[r2SCAN+rVV10] adsorbed antimony cluster of 4 atoms on clean monoclinic HfO2(-111), unreacted on the surface (remark: this method missed its lab check; the flat form isn't level): energy of the heaped or upright form less the flat-lying form = -0.39 eV
[r2SCAN+rVV10] iridium cluster (n = 2) on a bare RuAl(110) substrate, unreacted on the surface (remark: this method missed its lab check; the program warned about an electronic state; the slab's magnetism may be an artefact): energy of the heaped or upright form less the flat-lying form = 3.29 eV